First-principles data

MnAgAs in #129 by r2SCAN+rVV10 → magnetic moment 0.00 μB/atom
Nb$_{2}$Ta$_{2}$AsP$_{3}$ in #25, [100] axis strained uniaxially by -2.4% by PET-OMat-S (machine-learned potential) → cell volume per atom 16.3 Å^3/atom